monoclinic cesium lithium nickel sulfide Cs₄LiNi₅S₈ [Cm], far configuration by DFT-r2SCAN => shortest Li···Li pair distance d_min 8.401 Å
Nb10LiGa7 [Cm], close pair by DFT-r2SCAN => shortest Li···Li pair distance d_min 3.202 Å